compound; space group; theory; shear modulus (Hill average) [GPa]; Young's modulus (Hill average) [GPa]; Poisson's ratio (Hill average); longitudinal speed of sound in a polycrystal [km/s]; transverse speed of sound in a polycrystal [km/s]; elastic Debye temperature [K]
HgLi₂Cl₃I; P1, triclinic; PET-OMat-S (machine-learned potential); 6.24; 16.28; 0.306; 2.480; 1.312; 141.6